When a slab model of the orthorhombic Pbcn Hf0.5Zr0.5O2 (100) surface (free-standing, 4 cation layers) (orientation given in the axes of a 4.9 × 5.7 × 5.2 Å cell, Hf planes alternating with Zr planes, both faces clean) is calculated with r²SCAN+rVV10 (remark: not checked against measurements), the tensile (+) or compressive (−) surface stress along the cell's 5.21 Å axis is -3.64 N/m, the surface stress perpendicular to the 5.21 Å cell edge (tensile positive) is -0.61 N/m and the shear surface stress along the 5.21 Å cell edge (absolute value) is 0.18 N/m.